Simulation summary

When a dilute Cu solute in PrRhIn5 (P4/mmm) is calculated with DFT (r2SCAN) (remark: it replaces Rh; with a chemical potential of -1.67 eV for the replaced atom), the heat of solution with respect to the pure elemental solute is -0.02 eV.
When a (10-11) slab of Zn3Ag2Y (P6/mmm) (outermost layer YZn2, subsurface Ag and, on the other side, outermost layer Ag, subsurface Zn) is calculated with DFT (r2SCAN), the avg. surface energy γ_s is 1.26 J/m² and the directionally averaged mean tensile surface stress f is 0.7 N/m.
We ran DFT (r2SCAN) on the (001) surface of CaFe2P2 (I4/mmm) (ending in half a plane of Ca over P) and found that its work function Φ is 1.6 eV.
We ran r²SCAN with HSE06 band edges on Ce on Na's site in antifluorite Na2S (Fm-3m) (remark: further charges may be stable) and found that its unpaired-spin count for q = +2 is 1 and its unpaired-spin count for q = +1 is 2.
When the point defect Cr_Mg in MgGe2O5 (P-1) is calculated with r²SCAN with HSE06 band edges (remark: further charges may be stable), the PL band width W(300 K) for electron capture by the +2 state is 0.66 eV.
When the (01-12) surface of TiVO3 (R-3) (ending in O over O and TiV) is calculated with r²SCAN+U, the sphere-integrated magnetisation of the outermost vanadium atoms is 2.02 μB.
We ran hybrid DFT (HSE06) on the point defect Li_Zn in clinopyroxene zinc metasilicate (C2/c) (atomic position 4e: 0, 0.77, 0.25) (remark: further charges may be stable) and found that its acceptor level (−1/0) above E_v is 0.83 eV and its acceptor level (−1/0) below E_c is 4.72 eV.
When a (100) slab of Al22Mo5 (Fdd2) (outermost layer MoAl2 (out of MoAl5), subsurface Al (out of MoAl2), Al (out of MoAl5), half a layer of Al, Al, Mo (out of MoAl), Al, Al (out of MoAl), half a layer of Al, MoAl4 (out of MoAl5), MoAl (out of MoAl2), 3 Al (out of MoAl5) and 2 Al) is calculated with DFT (r2SCAN), the outward displacement of the outermost Al atoms relative to the slab centre is -0.08 Å and the outward displacement of the outermost Mo atoms relative to the slab centre is -0.19 Å.
When a (100) slab of C4H8CuN4O8 (C2/c) (outermost layer H2O3, subsurface N and O, from the bulk band edges) is calculated with hybrid DFT (HSE06), the ionization potential (IP) is 8.2 eV.
When the point defect Si_B in NaBH4 (sodium borohydride) (P42/nmc) (at the chemical potentials of the host's decomposition phases) is calculated with r²SCAN with HSE06 band edges (remark: further charges may be stable), the E_form at the VBM (q = +1) is -2.13 eV, the E_form at the VBM (q = 0) is 3.03 eV and the E_form at the VBM (q = -1) is 8.18 eV.
When a (011) slab of C12H8Ca2O6 (P21/c) (outermost layer HO, subsurface H, CH, C (out of CH), C (out of CHO) and H2O, from the bulk band edges) is calculated with hybrid DFT (HSE06), the electron affinity is 3.0 eV.
We ran r²SCAN with HSE06 band edges on the point defect Nb_Hf in monoclinic hafnium molybdate (C2/c) (remark: further charges may be stable) and found that its emission bandwidth at 300 K for hole capture by a center of charge 0 is 0.60 eV.
We ran DFT (r2SCAN) on a (101) slab of tetragonal ZnNi (outermost layer ZnNi, subsurface ZnNi) and found that its outward displacement of the outermost Zn atoms relative to the slab centre is 0.14 Å and its outward displacement of the outermost Ni atoms relative to the slab centre is -0.14 Å.
We ran r²SCAN+U on a (110) slab of MoLuO4 (C2/c) (outermost layer LuO, subsurface O) and found that its γ_surf is 1.2 J/m².
When a (0001) slab of Bi2CaO4 (R-3m) (outermost layer Bi, subsurface O, from the bulk band edges) is calculated with hybrid DFT (HSE06), the ionization potential (IP) is 5.0 eV.
We ran DFT (r2SCAN) on the neutral point defect V_Rh in Al16Rh7Hf6 (Fm-3m) (Wyckoff 4a, (x, y, z) = (0, 0, 0), Rh-rich chemical potentials) and found that its formation enthalpy is 2.9 eV.